regular C-C bond with added S near the interface of SiO2 on the polar faces of 4H-SiC (model 4), 1.1 Å deep in 4H-SiC, interface 1, Si-face (0001) 4H-SiC/SiO2
functional: DFT-HSE06
remark: one site in one model; a metastable level; the defect moves or rebonds away from this site; this method missed its lab check
ε(+2/+1) − E_VBM, 4H-SiC: 0.23 eV
ε(+1/0) − E_VBM, 4H-SiC: 0.13 eV